Calculated properties

compound, space group, case, method, remark, result
Ir(111) slab with a p(2×2) array of O adatoms in threefold fcc positions (¼ monolayer), -, "C atom (bonded to 2 H, N and C; C-N 1.39 Å, C-C 1.51 Å) of intact adsorbed SiH3(NEt2), surface coverage 0.98 nm⁻²", PBEsol ΔSCF on r2SCAN+rVV10 geometries, "not checked against measurements; at best metastable, as a reacted form is lower", "core-level C 1s binding-energy shift (relative to C bonded to 2 H, N and C in gaseous SiH3(NEt2), after adding the adsorbate-free surface's work function) -0.83 eV"
first transition state in the aqueous cleavage of the Sc-O bond of Sc(OH)2(H2O)-OSi(OH)3 (a cluster model of a silicate of Sc) by F⁻, -, "3 further explicit waters, etchant at 1 mol/L, a path on which the metal first binds the new group; at this point: Sc-F forms", ωB97M-V/SMD//B3LYP-D4, -, WBI of the Sc–O bond to the leaving group 0.55; q_IAO(central Sc) 1.36 e; intrinsic atomic orbital (IAO) charge of the departing oxygen -1.01 e; Wiberg bond index (WBI) for the incipient Sc–F bond 0.08
amorphous In-Ga-O with In:Ga = 3:1, -, "In atom (neighbours O at 2.04, 2.07, 2.09, 2.26 and 2.29 Å; nearest metal Ga at 3.09 Å; 2.31 Å from the defect) at an O vacancy (charge +2; the missing O was bonded to 2 In and 2 Ga; nearest metals Ga at 2.3 Å, In at 2.3 Å, Ga at 2.4 Å, In at 2.6 Å and Ga at 3.4 Å)", r2SCAN ΔSCF, "not checked against measurements; a learned potential made the glass; includes a lasting rearrangement of the glass; without the cell's charged background, about 0.2 eV higher per unit of positive charge", ΔEB(In 3d) with respect to the pristine-film In average 0.38 eV
In grain-boundary diffusion in the (11-21)[1-100] symmetric tilt GB of HCP Ru, -, -, RPBE, the same calculation in r2SCAN missed its lab check, excess energy of In on a substitutional site over the most favorable In configuration there 0.00 eV; energy of the In_Ru–V_Ru pair relative to the most stable In state there 1.21 eV
hydroxylated (0001) surface of hexagonal La2O3 with 10.0 OH groups per nm², -, "C atom (bonded to H and 2 C, and to La of the surface) of intact adsorbed acetylacetone (enol), surface coverage 0.83 nm⁻²", r2SCAN on r2SCAN+rVV10 geometries, "one of several forms of this termination; the surface is metastable, as it has a lower form; at best metastable, as a reacted form is lower; a bond of the surface opens", ground-state QTAIM charge of C -0.06 e
α-Al2O3, "R-3c, No. 167", "Ta replacing Al, spin-3/2 center with charge -1 and roughly C3 symmetry", PBEsol on HSE06 geometries, -, sum of Al atomic spin populations 0.18 electrons; sum of O atomic spin populations 0.89 electrons; sum of Ta atomic spin populations 1.94 electrons
reaction SiCH3* → CH3* + Si* on Co/Si-terminated CoSi(100) precovered with 6.8 N per nm², -, cell cross-section 1.17 nm^2, rev-vdW-DF2, this method missed its lab check on clean surfaces' barriers; the layer has a lower arrangement that the search missed; the surface itself rearranges; counts from the reactant's rearranged layer; may include a further rebuilding of the surface, "TS energy shift, covered minus clean surface, gas-referenced 0.06 eV"
gaseous Zr(SiH3)(NMe2)3, -, name: tris(dimethylamido)(silyl)zirconium, ωB97M-V//ωB97X-D3(BJ), -, silicon 3p content of the orbital vacated by vertical electron removal 56 %; zirconium 4d content of the orbital vacated by vertical electron removal 13 %; hydrogen 1s content of the orbital vacated by vertical electron removal 10 %; zirconium 5s content of the orbital vacated by vertical electron removal 5 %; silicon 3s content of the orbital vacated by vertical electron removal 5 %; nitrogen 2p content of the orbital vacated by vertical electron removal 4 %
activated complex through which InCl3 and BBr3 exchange ligands in the gas phase to form InBrCl2 and BBr2Cl, -, step 1 of the 2-step path with 2S+1 = 1, ωB97X-D3(BJ), -, absolute value of the imaginary frequency 156 cm^-1; q_Hirshfeld (first reactant fragment) -0.12 e
rhombohedral perovskite AlLaO3, -, "Ca replacing La next to N replacing O, charge +2, atom: Al with 5 O at 1.73 to 2.10 Å and 1 N at 1.84 Å, 1.8 Å from the defect", HSE06 ΔSCF on r2SCAN geometries, "such values missed their lab check, which had only other elements", Al 2p BE shift vs. pristine crystal 0.25 eV
hexagonal ZrB2, "P6/mmm, No. 191", O hopping between interstitial positions, RPBE on rescaled r2SCAN geometries, not checked against measurements, energy barrier to diffusion parallel to the (001) plane uncorrected for zero-point vibrations 1.01 eV; diffusion barrier in the (001) plane with r2SCAN zero-point correction 0.97 eV
"Hf0.75Zr0.25O2:Si (Pca2₁, Si on 6.25% of cation sites)", -, "zero external stress, one special quasi-random Hf23Zr7Si2O64 cell, domain-wall-free switching with interchange of the spacer and polar layers", HSE06 on r2SCAN+rVV10 geometries, -, theoretical Eg (at the transition state) 6.16 eV
gaseous MgCp(OtBu), -, name: (tert-butoxo)(cyclopentadienyl)magnesium, binary-encounter-Bethe (BEB) theory on G0W0 levels//ωB97X-D3(BJ), not checked against measurements, position of the maximum in the electron ionisation cross-section 72 eV
short-circuited RuO2(100)/Pca2_1-Hf0.5Zr0.5O2(001)/RuO2(100) heterostructure with each electrode terminated by its O plane, -, "8 cation planes thick, ordered alloy, rutile RuO2 strained to fit the film, abrupt single-domain model, polarization counted from cubic fluorite, with 1/2 O removed and 1/2 F added for each outermost cation at its top interface", PBEsol on r2SCAN+rVV10 geometries, not checked against measurements; an electrode reconstructed; sensitive to spin, "Δ[(φn,top + φn,bottom)/2] between polarization states (up − down) 0.32 eV"
hafnon (HfSiO4), -, "F replacing O next to F replacing O, charge +1, spin 1/2, about C2 symmetry, nucleus: O with 1 Si at 1.63 Å and 2 Hf at 2.12 to 2.26 Å, 3.49 Å from the atom with the most spin, mean of 2 alike", PBEsol on HSE06 geometries, this charge is never the stable one, a_iso(¹⁷O) -1.86 MHz; ¹⁷O anisotropic HFCC A_aniso (A∥ = A_iso + 2A_aniso) -0.59 MHz; eQV_zz/h at the ¹⁷O nucleus -2.60 MHz; spin-up minus spin-down electron count in the atom's Voronoi cell 0.004 electrons
Cl/TiN(100) at a coverage of 1.4 atoms/nm² on the initially bare surface, -, "recoil ejection of TiCl from the surface, COM kick to TiCl along the outward normal, 5 Ti-N bonds to slab, group's Ti at depth 2.35 Å from topmost atom, A_cell = 0.71 nm², T = 0 K", r²SCAN, not checked against measurements, single-point removal energy of neutral TiCl with no geometry optimization 8.26 eV
gas-phase dissociative ionization e⁻ + Se(NH2)(NHtBu) → Se(NH2)⁺ + NHtBu + 2 e⁻, -, -, PBE0-D3(BJ)//ωB97X-D3(BJ), not checked against measurements, "Eth (thermochemical, 0 K) 10.70 eV"
4H-SiC, -, "Ge replacing Si next to a Si vacancy, on two quasi-cubic Si lattice sites, total spin moment 2 μB in the -2 charge state and 1 μB in the -3 charge state", HISS, "the spin is unsure; the pair isn't bound at some charges; from an extrapolated curve; such barriers missed their lab check, and real ones can be far lower", classical electron capture barrier at charge -2 from the configuration coordinate diagram 0.02 eV
amorphous Ga-Zn oxide (Ga:Zn = 2:1), -, "O atom (bonded to 2 Ga and 1 Zn; 2.82 Å from the defect) at an O vacancy holding one H (charge +1; as H on metal; the missing O was bonded to 3 Ga; nearest metals Ga at 1.6 Å, Ga at 2.7 Å, Ga at 3.2 Å, Ga at 3.4 Å and Zn at 3.4 Å)", LAK on r2SCAN geometries, such values missed their lab check; a learned potential made the glass, ¹⁷O quadrupolar coupling constant C_Q 4.66 MHz
reaction NiCp(NO)* → Ni(cyclo[CCHCHCHCH])(NO)* + H* on Si-terminated NiSi2(111) precovered with 7.8 Cl per nm², -, cell cross-section 1.15 nm^2, optB88-vdW//rev-vdW-DF2, "the same calculation in rev-vdW-DF2 missed its lab check on clean surfaces' barriers; the surface itself rearranges; the layer rearranges into a higher form than its reference, and a lower one may exist; it binds differently on the clean surface", "TS energy shift, covered minus clean surface, gas-referenced 2.30 eV"
"SiO2(101) (α-cristobalite, 4.9 single silanols/nm²)", -, "band of the Si-O stretch of OH bonded to Hf and Si (one mode per cell) at the reacting site after the step O-HfCl2(OH)* + H2O → O-HfCl(OH)2* + HCl (earlier: HfCl4 binds at O-H and loses Cl as HCl, then H2O replaces the grafted group's Cl with OH, releasing HCl), supercell cross-section 1.6 nm²", GGA-PBEsol, "not checked against measurements; the product may have lower forms; rough, from few k-points", "infrared intensity per cell, sum of the two in-plane polarizations 190 km/mol"
pristine wurtzite ZnO(10-10), -, "Mo atom (in ClMoO2; bonded to 2 O and Cl, and to 2 O of the surface) of reacted MoO2Cl2 (split into ClMoO2 (on O and Zn) and Cl (on Zn)), surface coverage 0.75 nm⁻²", r2SCAN ΔSCF on r2SCAN+rVV10 geometries, "its lab check passed, but had no case like this; its calibration, in a metal, may not carry over; other products may be lower; less sure, as electrons probably drifted into a level that the hole pulls down; functionals disagree widely; less sure for a transition metal in a compound", "Mo 3d5/2 core-level binding energy (CLBE, from the surface's pre-adsorption vacuum level, aligned to one measured peak) 237.18 eV"
Sb2Te3, -, "recoiling Te atom, tetradymite structure, 3 bonded Sb neighbours, 140-atom simulation cell, 0 K, lattice from r2SCAN+rVV10, PKA velocity along [0.68 -1 0.32 0.05], misaligned 28° from the nearest bond direction, straight-line closest approach 1.2 Å to the Te atom 4.1 Å downstream, single MD trajectory after a 18.8 eV recoil", r2SCAN molecular dynamics, -, PKA displacement at t = 885 fs 3.62 Å
amorphous In-Ga oxide (In:Ga = 1:1), -, "In atom (bonded to 5 O; 3.81 Å from the defect) at an O vacancy holding one H (charge +1; as H on metal; the missing O was bonded to 1 In and 2 Ga; nearest metals Ga at 1.9 Å, Ga at 1.9 Å, In at 2.4 Å, In at 3.4 Å and Ga at 3.5 Å)", r²SCAN, "such values missed their lab check, which had only other elements; a learned potential made the glass", ¹¹⁵In C_Q 207 MHz; asymmetry ηQ of the quadrupole coupling tensor 0.27